Simulation summary

Compound	Case	Functional	Remark	Result
H interstitial near the Al2O3/Al0.25Ga0.75N(0001) interface	1.4 Å into the amorphous Al2O3 from interface 1, the Ga face, (0001), of Al0.25Ga0.75N against Al2O3, bonded to 1 H at charge +1, bonded to 1 Al + 1 Ga at charge -1, Fermi level at the VBM of Al0.25Ga0.75N, against H2 molecules	HISS	one site in one model; its depth differs with its charge; not checked against measurements	formation energy (q = -1) 4.65 eV
N-for-O substitution in amorphous In-Ga oxide with 1 In to every 5 Ga	O site, d(Ga–O) = 1.84, 1.84, 1.92 Å in the defect-free cell	DD-PBE0	a learned potential made the glass; not checked against measurements, and a related check on crystals missed; a single hole may be bound too weakly; one site in one model; includes a lasting rearrangement of the glass	effective two-electron correlation energy (U_eff) -0.23 eV